With r2SCAN-D4//PBE0-D3(BJ), we obtain for the gas-phase reaction PEt3 → PHEt2 + C2H4 (remark: not checked against measurements) an activation enthalpy at 298 K (one step) of 276.2 kJ/mol.
Calculations on CrO2Cl2 + AlH3 → CrH(O)2Cl + AlH2Cl (gas-phase ligand exchange) with PW6B95-D3(BJ)//ωB97X-D3(BJ) (remark: not checked against measurements) yield an activation enthalpy at 298 K (from separated reactants, singlet path) of -20.7 kJ/mol.
Calculations on the gas-phase oxygen transfer Ru(PhEt) + N2O → RuO(PhEt) + N2 (PhEt: ethylbenzene) with ωB97M-V//ωB97X-D3(BJ) (ωB97X-V for some structures) (remark: this method missed its lab check on activation energies; a lower saddle may exist) yield an activation enthalpy at 298 K (from separated reactants, singlet path) of -13.7 kJ/mol.
Calculations on the protolytic elimination of HCl from SiH2Cl2 + (CH3)2NNH2 to form SiH2ClNHN(CH3)2 in the gas phase with PBE0-D3(BJ)//ωB97X-D3(BJ) (remark: the same calculation in ωB97M-V missed its lab check on activation energies; the saddle lies below the separated products) yield an activation enthalpy at 298 K (from separated reactants, singlet path) of 21.8 kJ/mol.
Calculations on the gas-phase reaction Ga(OtBu)3 + H2O → Ga(OH)(OtBu)2 + tBuOH with r2SCAN-D4//PBE0-D3(BJ) (remark: not checked against measurements; the saddle lies below the separated products; the reactants first form a complex; the barrier from the reactants' complex may be much higher) yield an activation enthalpy at 298 K (one step, from separated reactants) of -45.4 kJ/mol.
Calculations on the gas-phase reaction CH3NHCH2CH2N(CH3)CH3 → CH3N(CH3)CHCH2 + CH3NH2 with r2SCAN+rVV10//PBE0-D3(BJ) (remark: the same calculation in ωB97M-V missed its lab check on main-group barriers) yield an activation enthalpy at 298 K (one step) of 254.3 kJ/mol.
Calculations on the gas-phase reaction Ge(acac)2 + H2O → Ge(OH)(acac) + Hacac (acac: acetylacetonato) with r2SCAN-D4//ωB97M-V (remark: not checked against measurements; the barrier from the reactants' complex may be much higher) yield an activation enthalpy at 298 K (one step, from separated reactants) of 22.3 kJ/mol.
With r2SCAN-D4//PBE0-D3(BJ), we obtain for the gas-phase reaction W(NtBu)2(NMe2)2 + H2 → W(NtBu)2H(NMe2) + HNMe2 (remark: not checked against measurements) an activation enthalpy at 298 K (one step, from separated reactants) of 121.2 kJ/mol.
With ωB97M-V//PBE0-D3(BJ), we obtain for the gas-phase reaction IrCp(chd) + H2 → IrH(chd) + CpH (chd: 1,3-cyclohexadiene) (remark: not checked against measurements; the saddle lies below the separated products; oxidative addition wasn't searched) an activation enthalpy at 298 K (one step, from separated reactants) of 159.9 kJ/mol, a Gibbs energy of activation at 298 K and 1 bar (one step, from separated reactants) of 191 kJ/mol, a Gibbs energy of activation at 500 K and 1 bar (one step, from separated reactants) of 214 kJ/mol and a Gibbs energy of activation at 700 K and 1 bar (one step, from separated reactants) of 237 kJ/mol.
With CCSD(T)//PBE0-D3(BJ), we obtain for the gas-phase reaction Rh(CH2CHCH2)3 → Rh(CH2CHCH2) + CH2CHCH2CH2CHCH2 (remark: the same calculation in ωB97M-V missed its lab check on main-group barriers; the saddle lies below the separated products) an activation enthalpy at 298 K (one step) of 118.7 kJ/mol.
With PBE0-D3(BJ)//ωB97X-D3(BJ), we obtain for the gas-phase conversion of Co(CH2CHCH2)(CO)3 to Co(SiHCl2)(CO)3 via silylation by SiH2Cl2 with release of CH3CHCH2 (remark: not checked against measurements; part of the path wasn't followed, so the barrier may be higher) an activation enthalpy at 298 K (from separated reactants, singlet path) of 69.0 kJ/mol.
Calculations on the gas-phase reaction Zn(OEt)2 + NH3 → Zn(NH2)(OEt) + EtOH with r2SCAN-D4//PBE0-D3(BJ) (remark: not checked against measurements; the saddle lies below the separated products; the reactants first form a complex; the barrier from the reactants' complex may be much higher) yield an activation enthalpy at 298 K (one step, from separated reactants) of -12.3 kJ/mol.
With PBE0-D3(BJ), we obtain for the gas-phase reaction SiI3OC(CH3)(CHC(CH3)(O)) → CH3CCC(CH3)O + SiI3OH (remark: the same calculation in ωB97M-V missed its lab check on main-group barriers) an activation enthalpy at 298 K (one step) of 314.3 kJ/mol and an activation entropy at 298 K and 1 bar (one step) of 34 J/(mol K).
With ωB97M-V//ωB97X-D3(BJ), we obtain for the gas-phase ligand exchange SiH2Cl2 + SiH2I2 → SiHCl2I + SiH3I (remark: not checked against measurements) an activation enthalpy at 298 K (from separated reactants, singlet path) of 173.2 kJ/mol.
With ωB97M(2)//PBE0-D3(BJ), we obtain for the gas-phase reaction Al(OEt)3 + NH3 → Al(NH2)(OEt)2 + EtOH (remark: not checked against measurements; the saddle lies below the separated products; the reactants first form a complex; the barrier from the reactants' complex may be much higher) an activation enthalpy at 298 K (one step, from separated reactants) of -32.2 kJ/mol.
With ωB97M(2)//PBE0-D3(BJ), we obtain for the gas-phase reaction Si(vinyl)(NMe2)3 → SiH(NMe2)3 + C2H2 (remark: not checked against measurements) an activation enthalpy at 298 K (one step) of 369.4 kJ/mol.
With CCSD(T)//ωB97X-D3(BJ), we obtain for H + SiH(CH3)3 → H2 + SiH(CH2)(CH3)2 (abstraction, gas phase) (remark: the same calculation in ωB97M-V missed its lab check on activation energies) an activation enthalpy at 298 K (from separated reactants, doublet path) of 37.4 kJ/mol.
With CCSD(T)//PBE0-D3(BJ), we obtain for the gas-phase reaction P(OMe)3 + H2O → P(OH)(OMe)2 + MeOH (remark: not checked against measurements; the barrier from the reactants' complex may be much higher) an activation enthalpy at 298 K (one step, from separated reactants) of 161.6 kJ/mol.
With CCSD(T)//PBE0-D3(BJ), we obtain for the gas-phase reaction GaH2Ph → GaH + C6H6 (remark: not checked against measurements) an activation enthalpy at 298 K (one step) of 263.0 kJ/mol.
Calculations on the gas-phase reaction Se(NEt2)2 + H2O → Se(NEt2)(OH) + HNEt2 with ωB97M(2)//PBE0-D3(BJ) (remark: not checked against measurements; the barrier from the reactants' complex may be much higher) yield an activation enthalpy at 298 K (one step, from separated reactants) of 123.6 kJ/mol.
Calculations on the gas-phase reaction Zn(C2H5)(acac) → ZnH(acac) + C2H4 (acac: acetylacetonate) with rev-vdW-DF2//PBE0-D3(BJ) (remark: the same calculation in ωB97M-V missed its lab check on main-group barriers) yield an activation enthalpy at 298 K (one step) of 185.2 kJ/mol.
Calculations on the gas-phase reaction Ti(NEt2)4 + H2S → Ti(NEt2)3(SH) + HNEt2 with ωB97M(2)//PBE0-D3(BJ) (remark: not checked against measurements; the barrier from the reactants' complex may be much higher) yield an activation enthalpy at 298 K (one step, from separated reactants) of 3.4 kJ/mol.
Calculations on the gas-phase reaction SiH2Br2 + HF → SiH2FBr + HBr with CCSD(T)//PBE0-D3(BJ) (remark: not checked against measurements; the barrier from the reactants' complex may be much higher) yield an activation enthalpy at 298 K (one step, from separated reactants) of 107.0 kJ/mol.
With ωB97M(2)//PBE0-D3(BJ), we obtain for the gas-phase reaction SiH3(NiPr2) + HF → SiH3F + HNiPr2 (remark: not checked against measurements; the barrier from the reactants' complex may be much higher) an activation enthalpy at 298 K (one step, from separated reactants) of 8.4 kJ/mol.